Simulation summary

Crystal & System & Functional & Remark & ¹⁷O quadrupole coupling constant (C_Q) [MHz] & Electric field gradient asymmetry parameter \\
\hline
amorphous InGaZnO4 (cooled at 3 K/ps) & O atom (bonded to 1 In and 2 Ga; 2.65 Å from the defect) at an O vacancy (charge +2; the missing O was bonded to 2 In and 2 Ga; nearest metals Ga at 2.0 Å, Ga at 2.3 Å, In at 2.5 Å, In at 2.5 Å and Ga at 3.0 Å) & r²SCAN & such values missed their lab check; a learned potential made the glass & 6.16 & 0.23 \\